sodium gold iodide Na3AuI2 (I4/mmm) by DFT-PBEsol -> θD^el 145.2 K
ZrAu3 intermetallic (I4/mmm) by DFT-PBEsol -> θD^el 211.0 K
hafnium tin niobium oxide Hf2SnNbO8 (Cmm2) by DFT-PBEsol -> θD^el 490.3 K
Ca4Ir2Pt2C3N (Fmmm) by DFT-PBEsol -> θD^el 322.7 K
cesium lithium bismuth bromide CsLi2BiBr6 (R-3) by DFT-PBEsol -> θD^el 127.5 K
indium aluminum antimonide InAl2Sb3 (Imm2) by PET-OMAD-S (machine-learned potential) -> θD^el 237.9 K
Co2TaAl3 (Cmmm) by DFT-PBEsol -> θD^el 401.9 K
potassium lanthanum strontium fluoride KLaSrF6 (P3) by DFT-r2SCAN (remark: doubtful) -> θD^el 353.2 K
cesium rubidium vanadium nitride CsRbV2N4 (F-43m) by PET-OMAD-S (machine-learned potential) -> θD^el 377.0 K
potassium lithium antimonide K2LiSb (R3m) by optB88-vdW -> θD^el 188.4 K
gallium indium aluminum nitride GaIn2AlN4 (I-4) by DFT-PBEsol -> θD^el 507.5 K
VMoPt4 intermetallic (Pmmm) by DFT-PBEsol -> θD^el 388.9 K
scandium niobate (C2/c) by SevenNet-0 (machine-learned potential) -> θD^el 483.0 K
Sn4AuPdMg2Ba4 (Imm2) by DFT-PBEsol -> θD^el 155.8 K
Zn4MgS3Te2 (Cm) by SevenNet-0 (machine-learned potential) -> θD^el 229.7 K
AgYNa2IBr5 (P1) by DFT-HSE06 -> θD^el 114.9 K